First-principles data

Compound & Space group & System & Theory & Remark & Result \\
\hline
gaseous SbCl3(NMe3) & - & name: trichloro(trimethylamine)antimony & ωB97M-V//ωB97X-D3(BJ) & not checked against measurements & IP_vert 9.12 eV; IP_ad (cation is a complex of weakly interacting fragments) 7.79 eV; adiabatic electron affinity 1.54 eV; anion vertical detachment energy 3.52 eV \\
β-ZrF$_4$(100) plus one ZrF$_4$ formula unit & - & reaction Zr* + F* + CF3COOH(g) → Zr(CF3COO)* + HF(g) at the added Zr atom (originally bonded to 6 F), 1.54 nm² cell & RPBE//r²SCAN+rVV10 & not checked against measurements & ligand-uptake reaction energy 0.21 eV \\
amorphous indium zinc oxide with an atomic In:Zn ratio of 1:3 & - & In atom (bonded to 5 O; 3.13 Å from the defect) at interstitial H (charge -1; as H on metal; nearest metals Zn at 1.6 Å, Zn at 1.7 Å, In at 3.0 Å, Zn at 3.0 Å and In at 3.1 Å) & HSE06 on r²SCAN geometries & such values missed their lab check, which had only other elements; a learned potential made the glass; the structure isn't a minimum in HSE06; usually not the lowest form at this charge & ¹¹⁵In NQCC (C_Q) -188 MHz \\
Nb & Im$\bar{3}$m, cubic & interstitial fluorine ($\mathrm{F_{i}}$) diffusion & r²SCAN + harmonic transition-state theory & not checked against measurements & log10 diffusivity (m²/s, T = 100 °C) -15.0; log10 diffusivity (m²/s, T = 400 °C) -11.5; log10 diffusivity (m²/s, T = 800 °C) -9.9; Arrhenius activation energy E$_a$ of diffusion at 400 °C 0.58 eV; log₁₀ of the diffusivity prefactor in m²/s at 400 °C -7.2 \\
amorphous In-Ga-Zn-O (In:Ga:Zn = 1:3:2) & - & Zn atom (bonded to 4 O; 2.66 Å from the defect) at interstitial H (charge -1; as a hydroxyl; nearest metals Zn at 2.6 Å, Zn at 2.7 Å, Ga at 2.7 Å, In at 2.8 Å and Ga at 2.9 Å) & DFT (r2SCAN) & not checked against measurements; a learned potential made the glass; metals trap two of the electrons, and in HSE06 such forms are almost never as stable as charge +1; without the cell's charged background, about 0.2 eV higher per unit of positive charge; with the core hole its sign may differ & Zn 1s binding energy shift in the initial-state approximation, relative to the Zn mean in the pristine film -0.24 eV; Zn 1s binding energy shift in the initial-state approximation, relative to the same atom without the defect -0.06 eV \\
free-standing α-Al$_2$O$_3$(0001) thin film (corundum, R$\bar{3}$c, 7 cation layers) & - & indexed on a 4.8 × 4.8 × 13.0 Å cell, 2×2 cell, bare, doped with 2 N for O and 1 O vacancy per 78 Å² cell, dopants in the outermost cation layer & PBEsol on r²SCAN+rVV10 geometries & the same calculation in r2SCAN+rVV10 missed its lab check & segregation energy relative to the middle of the film (negative if favorable) -0.513 eV per N \\
amorphous In-Ga-Zn-O (In:Ga:Zn = 2:1:3) & - & O atom (bonded to 4 Zn at 1.95 to 2.05 Å), defect-free, quenched sample 7 & HSE06 on r²SCAN geometries & such values missed their lab check; a learned potential made the glass & ¹⁷O C_Q 2.04 MHz \\
m-ZrO$_2$ & - & complex of a silicon dopant on a zirconium site and a germanium dopant on a zirconium site ($\mathrm{Si_{Zr}}$–$\mathrm{Ge_{Zr}}$), charge +1, C1 symmetry, atom: the defect's Si, with 4 O as neighbours & DFT (r2SCAN) & - & single-atom spring constant k$_{max}$ along the stiffest direction with all other atoms clamped 44.2 eV/Å²; second-largest eigenvalue of the single-atom Hessian (all other atoms frozen) 37.3 eV/Å²; smallest eigenvalue of the on-site force-constant matrix with all other atoms held fixed 28.3 eV/Å² \\